DFT results

| crystal | space group | functional | result |
|---|---|---|---|
| C20H15BrO3S | P21 | r2SCAN+rVV10 | mean atoms-in-molecules (AIM) basin volume for C 10.0 Å3; mean atoms-in-molecules (AIM) basin volume for H 6.4 Å3; mean atoms-in-molecules (AIM) basin volume for O 15.7 Å3; mean atoms-in-molecules (AIM) basin volume for S 27.9 Å3; mean atoms-in-molecules (AIM) basin volume for Br 36.2 Å3 |
| Sc3Ag2Sn4 | C2/m | r2SCAN meta-GGA | mean atoms-in-molecules (AIM) basin volume for Sc 12.8 Å3; mean atoms-in-molecules (AIM) basin volume for Ag 22.2 Å3; mean atoms-in-molecules (AIM) basin volume for Sn 30.6 Å3 |
| ordered Ta0.8Nb0.2 | I4/m | r2SCAN meta-GGA | mean atoms-in-molecules (AIM) basin volume for Ta 18.3 Å3; mean atoms-in-molecules (AIM) basin volume for Nb 16.9 Å3 |
| Ba3Ag2Zn2Sb4 | P-3m1 | r2SCAN+rVV10 | mean atoms-in-molecules (AIM) basin volume for Ba 28.3 Å3; mean atoms-in-molecules (AIM) basin volume for Ag 25.8 Å3; mean atoms-in-molecules (AIM) basin volume for Zn 19.9 Å3; mean atoms-in-molecules (AIM) basin volume for Sb 39.2 Å3 |
| C10H9Br4N3Pt | P21/m | r2SCAN+rVV10 | mean atoms-in-molecules (AIM) basin volume for Pt 14.9 Å3; mean atoms-in-molecules (AIM) basin volume for C 9.9 Å3; mean atoms-in-molecules (AIM) basin volume for N 12.1 Å3; mean atoms-in-molecules (AIM) basin volume for H 5.6 Å3; mean atoms-in-molecules (AIM) basin volume for Br 35.2 Å3 |
| Y2CoRh | Amm2 | r2SCAN meta-GGA | mean atoms-in-molecules (AIM) basin volume for Y 16.7 Å3; mean atoms-in-molecules (AIM) basin volume for Co 23.6 Å3; mean atoms-in-molecules (AIM) basin volume for Rh 28.0 Å3 |
| black P | Cmce | r2SCAN+rVV10 | mean atoms-in-molecules (AIM) basin volume for P 19.7 Å3 |
| Na4MnCl6F | I-4m2 | r2SCAN+U+rVV10 | mean atoms-in-molecules (AIM) basin volume for Na 9.7 Å3; mean atoms-in-molecules (AIM) basin volume for Mn 9.5 Å3; mean atoms-in-molecules (AIM) basin volume for Cl 33.2 Å3; mean atoms-in-molecules (AIM) basin volume for F 19.1 Å3 |